Formula	Space group	Case	Theory	Remark	Result
Zr4Al3	P6/mmm	Zr-Al divacancy	RPBE + transition-state theory with r²SCAN vibrations	the same calculation in r2SCAN missed its lab check on diffusion in compounds; a lower path may exist	log10 of the defect's own diffusion coefficient in cm²/s at 300 °C (along c) -20.3
atomic silicon adsorbed on the Si-terminated (021) surface of ZrSi2 in the C49 structure	-	unreconstructed surface	PBEsol + transition-state theory with r²SCAN vibrations	the same calculation in r2SCAN missed its lab check on pure metals' adatoms; another, rearranged cut of this plane is lower; this ideal face wouldn't be stable in equilibrium	log10 of the defect's own diffusion coefficient in cm²/s at 300 °C (along [100]) -3.5
Al adatom on Al-terminated L12 Al3Sc(210)	-	non-reconstructed surface, lowest-γ termination	r²SCAN + transition-state theory with r²SCAN vibrations	this method missed its lab check on pure metals' adatoms; this ideal face wouldn't be stable in equilibrium	log10 of the defect's own diffusion coefficient in cm²/s at 300 °C (across [001]) -16.7
Al2Ca	Fd-3m	Ca vacancy	RPBE + transition-state theory with r²SCAN vibrations	the same calculation in r2SCAN missed its lab check on diffusion in compounds	log10 of the defect's own diffusion coefficient in cm²/s at 300 °C -7.2
cobalt silicide (CoSi2)	Fm-3m, no. 225	V_Co-V_Si divacancy	RPBE + transition-state theory with r²SCAN vibrations	the same calculation in r2SCAN missed its lab check on diffusion in compounds; the vibrations may not be converged with the k-points; the vibrations' electronic state is unsure	log10 of the defect's own diffusion coefficient in cm²/s at 300 °C -11.2
iridium silicide (IrSi)	Pnma, no. 62	Ir_Si-V_Si pair	RPBE + transition-state theory with r²SCAN vibrations	the same calculation in r2SCAN missed its lab check on diffusion in compounds; the perfect crystal would probably distort at 0 K; a lower path may exist; the crystal distorts easily, so it may depend on the cell	log10 of the defect's own diffusion coefficient in cm²/s at 300 °C (along a) -15.5
Al vacancy on Al-terminated θ-CuAl2(211)	-	non-reconstructed surface, lowest-γ termination	r²SCAN + transition-state theory with r²SCAN vibrations	this method missed its lab check on pure metals' adatoms; this ideal face wouldn't be stable in equilibrium	log10 of the defect's own diffusion coefficient in cm²/s at 300 °C (across [-111]) -6.8; log10 of the surface mass-transport diffusivity δD in cm³/s at 100 °C (across [-111], stoichiometric crystal) -22.8; log10 of the surface mass-transport diffusivity δD in cm³/s at 300 °C (across [-111], stoichiometric crystal) -18.1; log10 of the surface mass-transport diffusivity δD in cm³/s at 400 °C (across [-111], stoichiometric crystal) -16.8
Al monovacancy on the mixed Al–Zr termination of L1_2-ordered Al3Zr(100)	-	non-reconstructed surface, lowest-γ termination	PBEsol + transition-state theory with r²SCAN vibrations	the same calculation in r2SCAN missed its lab check on pure metals' adatoms	log10 of the defect's own diffusion coefficient in cm²/s at 300 °C -24.2; log10 of the surface mass-transport diffusivity δD in cm³/s at 100 °C (stoichiometric crystal) -67.1; log10 of the surface mass-transport diffusivity δD in cm³/s at 300 °C (stoichiometric crystal) -46.8; log10 of the surface mass-transport diffusivity δD in cm³/s at 400 °C (stoichiometric crystal) -41.2
Al vacancy on Al-terminated D019 Al3Y(10-11)	-	non-reconstructed surface, lowest-γ termination	RPBE + transition-state theory with r²SCAN vibrations	the same calculation in r2SCAN missed its lab check on pure metals' adatoms; uses lower magnetic states in which it wasn't relaxed; this ideal face wouldn't be stable in equilibrium	log10 of the defect's own diffusion coefficient in cm²/s at 300 °C (along [010]) -13.0; log10 of the surface mass-transport diffusivity δD in cm³/s at 100 °C (along [010], stoichiometric crystal) -29.7; log10 of the surface mass-transport diffusivity δD in cm³/s at 300 °C (along [010], stoichiometric crystal) -22.1; log10 of the surface mass-transport diffusivity δD in cm³/s at 400 °C (along [010], stoichiometric crystal) -20.1
yttrium silicide (YSi)	Cmcm, no. 63	V_{Y} defect	r²SCAN + transition-state theory with r²SCAN vibrations	this method missed its lab check on diffusion in compounds	log10 of the defect's own diffusion coefficient in cm²/s at 300 °C (along c) -20.5
Mo vacancy on Mo/Si-terminated A15 Mo3Si(211)	-	non-reconstructed surface, lowest-γ termination	PBEsol + transition-state theory with r²SCAN vibrations	the same calculation in r2SCAN missed its lab check on pure metals' adatoms; a lower path may exist; this ideal face wouldn't be stable in equilibrium	log10 of the defect's own diffusion coefficient in cm²/s at 300 °C (along [01-1]) -27.6; log10 of the surface mass-transport diffusivity δD in cm³/s at 100 °C (along [01-1], stoichiometric crystal) -57.2; log10 of the surface mass-transport diffusivity δD in cm³/s at 300 °C (along [01-1], stoichiometric crystal) -40.4; log10 of the surface mass-transport diffusivity δD in cm³/s at 400 °C (along [01-1], stoichiometric crystal) -35.7
Al adatom on a CsCl-type RuAl(211) surface terminated by both Al and Ru atoms	-	unreconstructed surface	PBEsol + transition-state theory with an assumed prefactor	the same calculation in r2SCAN missed its lab check on pure metals' adatoms; no saddle was resolved above the path's highest minimum; the saddle point is unconfirmed; this ideal face wouldn't be stable in equilibrium; uses lower magnetic states in which it wasn't relaxed	log10 of the defect's own diffusion coefficient in cm²/s at 300 °C (along [01-1]) -17.6
Si adatom on a CrB-type ZrSi(111) surface terminated by both Si and Zr atoms	-	non-reconstructed surface, lowest-γ termination	RPBE + transition-state theory with r²SCAN vibrations	the same calculation in r2SCAN missed its lab check on pure metals' adatoms; the path runs obliquely to this direction	log10 of the defect's own diffusion coefficient in cm²/s at 300 °C (across [1-10]) -8.6; log10 of the surface mass-transport diffusivity δD in cm³/s at 100 °C (across [1-10], stoichiometric crystal) -25.0; log10 of the surface mass-transport diffusivity δD in cm³/s at 300 °C (across [1-10], stoichiometric crystal) -19.6; log10 of the surface mass-transport diffusivity δD in cm³/s at 400 °C (across [1-10], stoichiometric crystal) -18.1
Al vacancy on Al/Cu-terminated D513 Cu2Al3(11-20)	-	unreconstructed surface	r²SCAN + transition-state theory with r²SCAN vibrations	this method missed its lab check on pure metals' adatoms; this ideal face wouldn't be stable in equilibrium	log10 of the defect's own diffusion coefficient in cm²/s at 300 °C (across [001]) -9.4; log10 of the surface mass-transport diffusivity δD in cm³/s at 100 °C (across [001], stoichiometric crystal) -34.7; log10 of the surface mass-transport diffusivity δD in cm³/s at 300 °C (across [001], stoichiometric crystal) -25.8; log10 of the surface mass-transport diffusivity δD in cm³/s at 400 °C (across [001], stoichiometric crystal) -23.4
nickel silicide (NiSi)	Pnma, no. 62	Si_Ni-V_Ni pair	RPBE + transition-state theory with r²SCAN vibrations	the same calculation in r2SCAN missed its lab check on diffusion in compounds; a lower path may exist	log10 of the defect's own diffusion coefficient in cm²/s at 300 °C (along a) -19.1
Cu vacancy on Al-terminated C2/m CuAl(11-1)	-	surface atoms shifted to the lowest-energy configuration found at the cut's own periodicity, cell setting with β = 125°	PBEsol + transition-state theory with r²SCAN vibrations	the same calculation in r2SCAN missed its lab check on pure metals' adatoms; a lower path may exist; another, rearranged cut of this plane is lower; this form of the face wouldn't be stable in equilibrium	log10 of the defect's own diffusion coefficient in cm²/s at 300 °C (across [1-10]) -15.9
titanium silicide (TiSi2)	Fddd, no. 70	V_{Si} defect, a < b < c	PBEsol + transition-state theory with r²SCAN vibrations	the same calculation in r2SCAN missed its lab check on diffusion in compounds	log10 of the defect's own diffusion coefficient in cm²/s at 300 °C (along b) -6.3
nickel silicide (Ni2Si)	Pnma, no. 62	Ni_Si-V_Si pair	r²SCAN + transition-state theory with r²SCAN vibrations	this method missed its lab check on diffusion in compounds; a lower path may exist; uses lower magnetic states in which it wasn't relaxed	log10 of the defect's own diffusion coefficient in cm²/s at 300 °C (along c) -22.0
Al2Lu	Fd-3m	interstitial Al	RPBE + transition-state theory with r²SCAN vibrations	the same calculation in r2SCAN missed its lab check on diffusion in compounds	log10 of the defect's own diffusion coefficient in cm²/s at 300 °C -3.9
the Si adatom on Rh/Si-terminated MnP-type RhSi(101)	-	top atoms shifted to the lowest form found in the cut's own cell	PBEsol + transition-state theory with r²SCAN vibrations	the same calculation in r2SCAN missed its lab check on pure metals' adatoms; a lower path may exist	log10 of the defect's own diffusion coefficient in cm²/s at 300 °C (across [010]) -9.1; log10 of the surface mass-transport diffusivity δD in cm³/s at 100 °C (across [010], stoichiometric crystal) -34.4; log10 of the surface mass-transport diffusivity δD in cm³/s at 300 °C (across [010], stoichiometric crystal) -25.6; log10 of the surface mass-transport diffusivity δD in cm³/s at 400 °C (across [010], stoichiometric crystal) -23.1
CaSi	Cmcm	interstitial Si	RPBE + transition-state theory with r²SCAN vibrations	the same calculation in r2SCAN missed its lab check on diffusion in compounds; a lower path may exist	log10 of the defect's own diffusion coefficient in cm²/s at 300 °C (along c) -4.6
Ni vacancy on Si-terminated fluorite NiSi2(311)	-	non-reconstructed surface, lowest-γ termination	RPBE + transition-state theory with r²SCAN vibrations	the same calculation in r2SCAN missed its lab check on pure metals' adatoms; its lowest form is Si vacancy plus Si on Ni's site; a lower path may exist; a lower form of the defect may exist; may depend on the cell's size; this ideal face wouldn't be stable in equilibrium	log10 of the defect's own diffusion coefficient in cm²/s at 300 °C (along [0-11]) -14.6
Ni_ad on Al/Ni-terminated NiAl(110) (CsCl prototype)	-	unreconstructed surface	PBEsol + transition-state theory with r²SCAN vibrations	the same calculation in r2SCAN missed its lab check on pure metals' adatoms	log10 of the defect's own diffusion coefficient in cm²/s at 300 °C (across [001]) -6.8; log10 of the surface mass-transport diffusivity δD in cm³/s at 100 °C (across [001], stoichiometric crystal) -37.5; log10 of the surface mass-transport diffusivity δD in cm³/s at 300 °C (across [001], stoichiometric crystal) -27.9; log10 of the surface mass-transport diffusivity δD in cm³/s at 400 °C (across [001], stoichiometric crystal) -25.2
Zr-Al compound Zr3Al	Pm-3m, no. 221	Zr_{i} defect	PBEsol + transition-state theory with r²SCAN vibrations	the same calculation in r2SCAN missed its lab check on diffusion in compounds; its lowest form is Zr on Al's site plus Al interstitial	log10 of the defect's own diffusion coefficient in cm²/s at 300 °C -7.1
Si surface vacancy on FeB-structured TiSi(001) with mixed Si–Ti termination	-	non-reconstructed surface, lowest-γ termination	r²SCAN + transition-state theory with r²SCAN vibrations	this method missed its lab check on pure metals' adatoms; may include the magnetism of the slab's underside; uses lower magnetic states in which it wasn't relaxed; this ideal face wouldn't be stable in equilibrium	log10 of the defect's own diffusion coefficient in cm²/s at 300 °C (across [010]) -23.4; log10 of the surface mass-transport diffusivity δD in cm³/s at 100 °C (across [010], stoichiometric crystal) -63.4; log10 of the surface mass-transport diffusivity δD in cm³/s at 300 °C (across [010], stoichiometric crystal) -43.8; log10 of the surface mass-transport diffusivity δD in cm³/s at 400 °C (across [010], stoichiometric crystal) -38.3
tungsten silicide (W5Si3)	I4/mcm, no. 140	W_{i} defect	r²SCAN + transition-state theory with r²SCAN vibrations	this method missed its lab check on diffusion in compounds; its lowest form is W on Si's site plus Si interstitial; a lower path may exist	log10 of the defect's own diffusion coefficient in cm²/s at 300 °C (along c) -23.2
the Al adatom on fcc Al(210)	-	ideal cut	RPBE + transition-state theory with r²SCAN vibrations	the same calculation in r2SCAN missed its lab check; this ideal face wouldn't be stable in equilibrium	log10 of the defect's own diffusion coefficient in cm²/s at 300 °C (across [001]) -7.8
Al-Lu compound Al3Lu	Pm-3m, no. 221	Lu_{i} defect	PBEsol + transition-state theory with r²SCAN vibrations	the same calculation in r2SCAN missed its lab check on diffusion in compounds; its lowest form is Lu on Al's site plus Al interstitial; a lower path may exist	log10 of the defect's own diffusion coefficient in cm²/s at 300 °C -8.3
Os-Al compound Os2Al3	I4/mmm, no. 139	Al_{i} defect	r²SCAN + transition-state theory with r²SCAN vibrations	this method missed its lab check on diffusion in compounds; the barrier is too low for transition-state theory; uses lower magnetic states in which it wasn't relaxed	log10 of the defect's own diffusion coefficient in cm²/s at 300 °C (in the basal plane) -3.4
PdSi	Pnma	Pd on Si's site paired with one Si vacancy	RPBE + transition-state theory with r²SCAN vibrations	the same calculation in r2SCAN missed its lab check on diffusion in compounds; a lower path may exist	log10 of the defect's own diffusion coefficient in cm²/s at 300 °C (along a) -11.1
the Si adatom on Si-terminated C40 TaSi2(10-10)	-	top atoms shifted to the lowest form found in the cut's own cell	RPBE + transition-state theory with r²SCAN vibrations	the same calculation in r2SCAN missed its lab check on pure metals' adatoms; its lowest form is Si vacancy plus 2 × Si adatom; a lower path may exist; this form of the face wouldn't be stable in equilibrium	log10 of the defect's own diffusion coefficient in cm²/s at 300 °C (across [010]) -12.2
the Si adatom on Hf/Si-terminated CuAl2-type Hf2Si(101)	-	ideal cut, lowest-energy termination	r²SCAN + transition-state theory with r²SCAN vibrations	this method missed its lab check on pure metals' adatoms; may include the magnetism of the slab's underside; this ideal face wouldn't be stable in equilibrium	log10 of the defect's own diffusion coefficient in cm²/s at 300 °C (along [-1-11]) -24.4